Calculated properties

Crystal; Space group; Case; Functional; Remark; Result
W₇Ta; Pm3̄; Zr_Ta defect, 1 in 8; DFT-PBEsol; -; substitution energy 1.06 eV
InGa2Te2Se; Cm; sheet, 1 layer; rev-vdW-DF2; -; electron effective mass 0.29 m_e
iridium; P6₃/mmc; (0001) facet, 4.4 Å film; HISS; doubtful: it includes the strain energy of another functional's geometry; surface energy 2.74 J/m2
Rh₃Zr₂Hf; Immm; -; DFT (r2SCAN); -; density of states within about 0.2 eV of the Fermi level 0.429 states/eV per atom
ordered InP₀.₅As₀.₅; P6̄m2; (112̄0) facet, 5.8 Å film; DFT-PBEsol; -; work function 5.07 eV
FeGa2Al6; P-62m; (10-10) surface, 6.1 Å film; MS-B86bl; -; "density of states within about 0.2 eV of the Fermi level 0.407 states/eV per atom; spin polarisation near the Fermi level -19.68 %; largest spin moment on one atom 1.301 μB"
InAu₂BSe₄; I4̄; -; DFT (LDA); -; density of states within about 0.4 eV of the Fermi level 0.174 states/eV per atom
ScAgGa; P-62m; -; DFT (r2SCAN); -; "lattice constant a 7.455 Å; lattice constant c 3.424 Å; density 6.727 g/cm³; mean distance to the nearest neighbour 2.760 Å; shortest distance between two atoms 2.700 Å"
Ga₂InN₃; Pmn2₁; -; hybrid DFT (HSE06); -; volume 12.6 Å³/atom
SnIn₆Au₂; P3̄m1; (101̄0) facet, 16.1 Å film; DFT-PBEsol; -; surface energy 0.67 J/m2
Al₄GaP₄As; Cm; (010) facet, 7.8 Å film; hybrid DFT (HSE06); -; electron affinity 4.08 eV
In₂Zn₄Zr₃; C2/m; (001) facet, 14.7 Å film; DFT (LDA); -; density of states within about 0.2 eV of the Fermi level 0.496 states/eV per atom